Simulation summary

We ran RPBE on r2SCAN+rVV10 geometries on an isolated Li adatom on free-standing 1H-phase monolayer MoS$_{2}$ with one S vacancy in the top surface, strained biaxially by +6% (tensile) (remark: the same calculation in r2SCAN+rVV10 missed its lab check) and found that its binding strength at the deepest site, measured from the isolated atom (positive if bound) is 2.87 eV, its transition-state energy for penetration relative to the free atom is -0.39 eV, its energy at the most stable site relative to an adatom on the pristine sheet is -0.63 eV and its relative energy of the pass-through transition state (zero: adatom on pristine sheet) is 1.85 eV.

When the band of the bend of OH bonded to Ga and Mo (the higher in wavenumber of 2 such; one mode per cell) at the reacting site after the step O-H* + MoO2Cl2 → O-MoO2Cl* + HCl on a-InGaZnO$_{4}$ with 6.9 surface OH sites per nm² (1.2 nm² supercell) is calculated with GGA-PBEsol (remark: not checked against measurements; one small patch, and a learned potential made the glass; the product may have lower forms; rough, from few k-points), the per-cell infrared absorption intensity summed over x and y in the surface plane is 170 km/mol.

We ran r2SCAN on HSE06 geometries on Si on La's site in hexagonal La2O3 (space group P-3m1) (charge 0, spin 1/2, about Cs symmetry, nucleus: La with 7 O at 2.35 to 2.76 Å, 4.06 Å from the atom with the most spin, mean of 2 alike) (remark: this charge is never the stable one; probably depends on the cell's size) and found that its N↑ − N↓ in the atom's Voronoi cell is 0.004 electrons.

When an ordered monolayer of the carboxylic acid C13H10O2 (R-COOH → RCOO* + ½ H2, R = biphenyl-4-yl) on clean Ir(111) (4.49 × 10¹⁴ molecules/cm², 2 per cell) is calculated with rev-vdW-DF2 (remark: this kind of calculation missed its lab check; such tilts were far too large), the mean tilt angle θ of the tails relative to the surface normal is 4 degrees.

When a Zn atom (bonded to 4 O at 1.85 to 2.08 Å) in amorphous In-Ga-Zn-O (In:Ga:Zn = 2:1:2) (no defects, quench #5) is calculated with r²SCAN (remark: such values missed their lab check; a learned potential made the glass), the ⁶⁷Zn quadrupolar coupling constant C_Q is -30.3 MHz and the EFG asymmetry parameter η is 0.59.

When an O atom (bonded to 2 Si at 1.62 to 1.63 Å with an angle of 136°; 4.8 Å from the defect's centre; 2.6 Å into the amorphous SiO2 from the interface) at an O vacancy (charge 0; 4.8 Å into the amorphous SiO2 from the interface) in a stack of a-Al$_{2}$O$_{3}$ on a-SiO$_{2}$ is calculated with HSE (remark: one small model of the interface), the IAO partial charge on O in the ground state is -0.91 e.

When F diffusion toward the bulk at the Mo(100) surface (1.3 F/nm², most stable site at depth ≤ 2.15 Å → most stable site at 2.15–4.3 Å depth) is calculated with r2SCAN+rVV10 on rescaled rev-vdW-DF2 geometries (remark: not checked against measurements), the overall activation energy (no ZPE) is 0.77 eV.

When the ligand transfer F* + SnCl4 → Cl* + SnFCl3, which hands Cl to a top Al atom (originally bonded to 2 O and 2 F) on fluorinated (0001)-oriented alpha-phase Al$_{2}$O$_{3}$, fluorine areal density 10.2×10¹⁴ cm⁻² (surface unit cell of 1.37 nm²) is calculated with RPBE//r2SCAN+rVV10 (remark: r2SCAN+rVV10 missed its lab check on barriers; a higher saddle may lie on the way; no saddle was found; the barrier from the intact adsorbed state is unknown; the starting site has a lower form), the overall activation energy with desorption included, taken as the largest climb from any state to a later one is 0.80 eV.

When the reaction AlCl3(g) → AlCl2* + Cl* (dissociative adsorption; AlCl2 goes to the Al adatom and Cl to the Al rest atom) at an adatom and the nearest rest atom (bare Al and bare Al) on AlN(0001)-(2×2)-Al_ad, clean surface (surface cell area 1.00 nm²) is calculated with rev-vdW-DF2//r2SCAN+rVV10 (remark: not checked against measurements), the energy of adsorption before reaction, with negative values for bound states is -3.09 eV.

When the aqueous reaction of HF with SiF$_{3}$–NHSi(NH$_{2}$)$_{3}$ (a molecular model of silicon nitride) to cleave the Si–N linkage (associative pathway, 3 additional explicit waters, etchant concentration 1 mol/L) is calculated with r2SCAN-D4/SMD//B3LYP-D4 (remark: this method missed its lab check), the G$_{rel}$ of the 3rd intermediate (adduct, T = 25 °C, zero at isolated reactants) is -70.6 kJ/mol, the free energy of the Si–N bond-breaking transition state TS4 relative to the isolated reactants at 25 °C is -60.6 kJ/mol and the G$_{rel}$ of the product complex (25 °C, reference: infinitely separated reactants) is -74.4 kJ/mol.

We ran r²SCAN on a Co substitutional on Zr in ordered Hf$_{0.5}$Zr$_{0.5}$O$_{2}$ (space group P$\bar{1}$) (ordered alloy) and found that its number of singly occupied orbitals in the +1 charge state is 2, its number of singly occupied orbitals in the -1 charge state is 4, its number of singly occupied orbitals in the -2 charge state is 3, its number of singly occupied orbitals in the -3 charge state is 2, its local magnetic moment on the Co atom in charge state +1, within its PAW sphere is 1.33 Bohr magnetons and its local magnetic moment on the Co atom in charge state -1, within its PAW sphere is 3.02 Bohr magnetons.

We ran r2SCAN + harmonic transition-state theory on P interstitial migration in Pt (space group Fm$\bar{3}$m) (p(PH$_{3}$) = p(H$_{2}$) = 1 bar, assuming a dilute solution and no compound formation) (remark: not checked against measurements; run without spin, though r2SCAN would give the crystal moments; the small cell strains the saddle, raising its energy; beyond the dilute limit, so only a formal value) and found that its log₁₀ of the permeability Φ (atoms m⁻¹ s⁻¹) at 800 °C is 15.8.